Calculated properties

rev-vdW-DF2//r²SCAN+rVV10 predicts that the reaction Hf(NMe2)4 → Hf(NMe2)3* + NMe2* (Hf(NMe2)4 = tetrakis(dimethylamido)hafnium) at a full inhibitor layer of trimethoxy(propyl)silane (bound by Si(nPr)(OMe)3 → SiC5H13O2* + CH3O*; 1.3 per nm²) on clean (001) surface of C54-TiSi2 (in-plane cell area 1.57 nm²) (remark: not checked against measurements; the slab has a lower form) has a reaction energy from the separated reactants to the adsorbed products of -0.16 eV. r²SCAN+rVV10 predicts that the reaction RuO4 → RuO3* + O* at a full inhibitor layer of aniline (bound by aniline → C6H6N* + ½ H2; 1.9 per nm²) on clean Ru(0001) (in-plane cell area 1.57 nm²) (remark: not checked against measurements) has a reaction energy from the separated reactants to the adsorbed products of -6.00 eV. rev-vdW-DF2//r²SCAN+rVV10 gives the reaction AlMe3 → AlMe2* + Me* (AlMe3 = trimethylaluminium) at a full inhibitor layer of aniline (bound by aniline → C6H6N* + ½ H2; 2.0 per nm²) on clean W(110) (in-plane cell area 1.48 nm²) (remark: not checked against measurements) a reaction energy from the separated reactants to the adsorbed products of -1.47 eV. ωB97M-V//r²SCAN+rVV10 predicts that the reaction MeSO3H → CH3SO3* + H* (MeSO3H = methanesulfonic acid) on a-Si3N4 with 4.3 NH2/nm² and 4.3 NH/nm² (in-plane cell area 1.16 nm²) (remark: not checked against measurements; its edge-sharing tetrahedra may be unusually reactive; one patch of a glass that a learned potential made; the slab has a lower form) has a reaction energy from the separated reactants to the adsorbed products of -1.83 eV.